DFT results

ordered Rb₀.₅K₀.₅CuH₂ (F-43m) by DFT-PBEsol (remark: doubtful: the cell and its end members may not have kept one structure) → mixing energy relative to KCuH₂ and RbCuH₂ in the I-42d structure 4.058 meV per atom